Calculated properties

Q: What does ωB97M-V/SMD//B3LYP-D4 give for the cleavage by aqueous H$_3$PO$_4$ of the Hf–N bond in a HfF$_3$-NH$_2$ cluster modeling the oxidized surface of hafnium nitride (3 extra explicit H2O, [etchant] = 1 M, incoming ligand coordinates to the metal first) (remark: this method missed its lab check; the metal has fewer neighbors than in many solids, so may react far more easily than its film; the metal may hold too few waters; ωB97M-V's barriers on metals are below measured ones)?
A: The gas-phase electronic component of the free-energy barrier at 25 °C is 57.3 kJ mol⁻¹, the contribution of implicit solvation to the free energy of activation at 25 °C is -16.1 kJ mol⁻¹, the ΔZPE‡ at 25 °C is 2.4 kJ mol⁻¹, the thermal contribution to the activation enthalpy (excluding zero-point energy) at 25 °C is -2.8 kJ mol⁻¹ and the −TΔS contribution to ΔG‡ at 25 °C is 7.6 kJ mol⁻¹.